At the r2SCAN with half a core hole level, an O atom (neighbours Zn at 1.97 Å (which has 4 O), Zn at 2.05 Å (4 O), Zn at 2.06 Å (5 O), In at 2.09 Å (5 O)) in amorphous-phase InGaZnO₄ (defect-free, quenched sample 1, 1 eV broadening, energy scale calibrated to ZnO's measured peak) (remark: not checked against measurements; a learned potential made the glass) shows a cross section at the 1st of 3 maxima in the O K-edge NEXAFS spectrum of 1.19 Mb, an O K-edge absorption cross section at the 2nd of 3 peaks of 1.14 Mb and a photoabsorption cross-section σ at the 3rd of 3 O K-edge peaks of 0.52 Mb.